Computed values

Within r2SCAN, a Cr_Al center in wurtzite AlN [P6_3mc] (neutral charge state, spin magnetic moment 3 μ_B) is found to have a distance from Cr to N (the nearest N) of 1.95 Å, a stretching force constant between Cr and N (the nearest N) of 10.2 eV/Å², a distance from Cr to N (the 2nd to 3rd nearest N) of 1.96 Å, a stretching force constant between Cr and N (the 2nd to 3rd nearest N) of 8.0 eV/Å², a distance from Cr to N (the 4th nearest N) of 1.98 Å and a stretching force constant between Cr and N (the 4th nearest N) of 8.5 eV/Å².